Compound & Space group & Theory & Result \\
\hline
Zn₂In & No. 194 & r²SCAN & E_f 0.1 eV atom⁻¹ \\
NiReF₆ & No. 148 & HSE & theoretical band gap 4.0 eV \\
Sc2MgO & R-3m & r²SCAN & Sc 3d PDOS at E_F (states/eV/Sc atom) 0.90; O 2p PDOS at E_F (states/eV/O atom) 0.10 \\
Sc3CoIr2Sn3 & P-62m & r²SCAN & resistivity–mean free path product along the worst axis 38.0 ×10⁻¹⁶ Ω m² \\